monoclinic MgZn₂O₃ (C2/m, no. 12), -0.75% (001) biaxial strain
functional: rigid-ion Morse (force field)
energy difference ΔE with respect to the unstrained lattice: 1.239 meV atom⁻¹
avg. in-plane stress (+ = tension): -2.918 GPa

TiVO4 (Pc), -0.75% uniaxial strain along [010]
functional: PET-OMat-S (machine-learned potential)
energy difference ΔE with respect to the unstrained lattice: 0.276 meV atom⁻¹
uniaxial stress σ (positive in tension): -1.147 GPa

cubic AlSb (F-43m, no. 216), under biaxial strain of +1.6% in the (001) plane, other dimensions fixed
functional: PBEsol+D3(BJ)-ATM
energy difference ΔE with respect to the unstrained lattice: 5.623 meV atom⁻¹
avg. in-plane stress (+ = tension): 1.921 GPa

tetragonal Hf₅Nb₃C₈ (P4/mmm, no. 123), +0.75% (100) biaxial strain
functional: PET-MAD-S 1.6 (machine-learned potential)
energy difference ΔE with respect to the unstrained lattice: 2.186 meV atom⁻¹
avg. in-plane stress (+ = tension): 3.826 GPa

trigonal CdHgZnS₃ (P3m1, no. 156), -2.4% (0001) biaxial strain
functional: DFT (PBEsol)
energy difference ΔE with respect to the unstrained lattice: 9.161 meV atom⁻¹
avg. in-plane stress (+ = tension): -2.546 GPa

rhombohedral Ba₃WO₆ (R-3, no. 148), +1.6% (0001) biaxial strain
functional: DFT (r2SCAN)
energy difference ΔE with respect to the unstrained lattice: 3.003 meV atom⁻¹
avg. in-plane stress (+ = tension): 1.748 GPa

4H-Ge, [1-100]–[0001] shear strain: +2.25%
functional: PET-OMat-S (machine-learned potential)
energy difference ΔE with respect to the unstrained lattice: 1.313 meV atom⁻¹
stress in shear: 0.791 GPa

orthorhombic ordered Mg₀.₆Zn₀.₄S (Immm, no. 71), under uniaxial strain of -3% in the [010] direction, other dimensions fixed
functional: PET-OMat-S (machine-learned potential)
energy difference ΔE with respect to the unstrained lattice: 7.255 meV atom⁻¹
uniaxial stress σ (positive in tension): -4.780 GPa

monoclinic MnSeTe (P2₁/c, no. 14), -2.4% uniaxial deformation along [001]
functional: DFT (PBEsol)
remark: doubtful
energy difference ΔE with respect to the unstrained lattice: 6.583 meV atom⁻¹

TaNbP2 (Imm2), +1.2% biaxial strain in the (010) plane
functional: SevenNet-0 (machine-learned potential)
energy difference ΔE with respect to the unstrained lattice: 3.488 meV atom⁻¹
avg. in-plane stress (+ = tension): 2.835 GPa

PdTa₂S₃Se₃, isolated sheet, uniaxial ΔL/L0 = +4.8% along the in-plane direction orthogonal to a shortest lattice vector
functional: MACE-MPA-0 (machine-learned potential)
energy difference ΔE with respect to the unstrained lattice: 20.24 meV atom⁻¹
2D uniaxial stress σ (positive in tension): 3.776 N/m

GaAlNAs (Pmm2), +0.75% uniaxial strain along [100]
functional: DFT (r2SCAN)
energy difference ΔE with respect to the unstrained lattice: 0.385 meV atom⁻¹
uniaxial stress σ (positive in tension): 1.187 GPa

tetragonal HfZrN₂F₂ (P-4m2, no. 115), +1% uniaxial deformation along [110]
functional: DFT (PBEsol)
energy difference ΔE with respect to the unstrained lattice: 1.308 meV atom⁻¹
uniaxial stress σ (positive in tension): 4.150 GPa

monoclinic HfTi₅N₆ (P2/m, no. 10), -3.6% (001) biaxial strain
functional: PET-OMat-S (machine-learned potential)
energy difference ΔE with respect to the unstrained lattice: 40.58 meV atom⁻¹
avg. in-plane stress (+ = tension): -19.11 GPa

monoclinic ordered Hf₀.₅Ti₀.₅N (C2, no. 5), -1.2% (001) biaxial strain
functional: PET-MAD-S 1.6 (machine-learned potential)
energy difference ΔE with respect to the unstrained lattice: 3.747 meV atom⁻¹
avg. in-plane stress (+ = tension): -4.731 GPa

tetragonal MnNi₃ (P4/mmm, no. 123), +0.8% uniaxial deformation along [001]
functional: PET-OMat-S (machine-learned potential)
energy difference ΔE with respect to the unstrained lattice: 0.350 meV atom⁻¹
uniaxial stress σ (positive in tension): 1.303 GPa

trigonal LaLuO₂S (P3m1, no. 156), -1.5% (0001) biaxial strain
functional: DFT (PBE)
energy difference ΔE with respect to the unstrained lattice: 4.423 meV atom⁻¹
avg. in-plane stress (+ = tension): -2.122 GPa

orthorhombic BaPbHf₂O₆ (Pmm2, no. 25), +1.6% uniaxial deformation along [001]
functional: MACE-MPA-0+D3(BJ) (machine-learned potential)
energy difference ΔE with respect to the unstrained lattice: 2.497 meV atom⁻¹
uniaxial stress σ (positive in tension): 3.269 GPa

2H-MoTe₂ (P6₃/mmc, no. 194), -1% (0001) biaxial strain
functional: rev-vdW-DF2
energy difference ΔE with respect to the unstrained lattice: 2.569 meV atom⁻¹
avg. in-plane stress (+ = tension): -1.566 GPa

orthorhombic ordered W₀.₇₅Mo₀.₂₅O₃ (Pmm2, no. 25), under biaxial strain of +1.6% in the (001) plane, other dimensions fixed
functional: PET-MAD-S 1.6 (machine-learned potential)
energy difference ΔE with respect to the unstrained lattice: 9.923 meV atom⁻¹
avg. in-plane stress (+ = tension): 6.941 GPa

rhombohedral ordered AlP₀.₅As₀.₅ (R3m, no. 160), [0001]–[1-100] shear strain: +3.6%
functional: BLYP
energy difference ΔE with respect to the unstrained lattice: 3.653 meV atom⁻¹
stress in shear: 1.403 GPa

orthorhombic CoPt₃Ni₂Cu₆ (Pmm2, no. 25), +1.2% (100) biaxial strain
functional: EAM (force field)
energy difference ΔE with respect to the unstrained lattice: 2.513 meV atom⁻¹
avg. in-plane stress (+ = tension): 2.825 GPa

ferroelectric LiTaO3 (R3c), -4.5% biaxial strain in the (0001) plane
functional: PET-OMat-S (machine-learned potential)
energy difference ΔE with respect to the unstrained lattice: 33.77 meV atom⁻¹
avg. in-plane stress (+ = tension): -11.81 GPa

La3In4Ge (I4/mcm), -0.75% biaxial strain in the (110) plane
functional: CHGNet 0.3.0 (machine-learned potential)
energy difference ΔE with respect to the unstrained lattice: 0.370 meV atom⁻¹
avg. in-plane stress (+ = tension): -0.273 GPa

monoclinic Hf₂ZrTiO₈ (Pm, no. 6), -0.8% uniaxial deformation along [010]
functional: PET-MAD-S 1.6 (machine-learned potential)
energy difference ΔE with respect to the unstrained lattice: 0.482 meV atom⁻¹
uniaxial stress σ (positive in tension): -1.699 GPa

trigonal W₂Mo₂S₅Se₃ (P3m1, no. 156), under biaxial strain of +3% in the (0001) plane, other dimensions fixed
functional: PBE+D3(BJ)
energy difference ΔE with respect to the unstrained lattice: 25.39 meV atom⁻¹
avg. in-plane stress (+ = tension): 7.128 GPa

monoclinic TiNb₄CN₄ (C2/m, no. 12), +3% uniaxial deformation along [100]
functional: PET-OMat-S (machine-learned potential)
energy difference ΔE with respect to the unstrained lattice: 7.812 meV atom⁻¹
uniaxial stress σ (positive in tension): 7.723 GPa

monoclinic Cd₄SSe₂Te (Pm, no. 6), -2% (001) biaxial strain
functional: Stillinger-Weber (force field)
energy difference ΔE with respect to the unstrained lattice: 7.355 meV atom⁻¹
avg. in-plane stress (+ = tension): -2.126 GPa

monoclinic ZrTi₆N₇ (C2/m, no. 12), -1.5% (001) biaxial strain
functional: GFN1-xTB (tight binding)
energy difference ΔE with respect to the unstrained lattice: 4.787 meV atom⁻¹
avg. in-plane stress (+ = tension): -6.575 GPa

tetragonal Ca₃Ga₂O₅Cl₂ (I4/mmm, no. 139), +2% uniaxial deformation along [110]
functional: PBE+D3(BJ)
energy difference ΔE with respect to the unstrained lattice: 3.353 meV atom⁻¹
uniaxial stress σ (positive in tension): 3.907 GPa

rhombohedral CdCuO₂ (R3m, no. 160), +1% uniaxial deformation along [0001]
functional: MACE-MPA-0 (machine-learned potential)
energy difference ΔE with respect to the unstrained lattice: 0.548 meV atom⁻¹
uniaxial stress σ (positive in tension): 1.238 GPa

rhombohedral PdCoSe₂ (R-3m, no. 166), -1.2% (0001) biaxial strain
functional: PET-OMat-S (machine-learned potential)
energy difference ΔE with respect to the unstrained lattice: 1.594 meV atom⁻¹
avg. in-plane stress (+ = tension): -1.207 GPa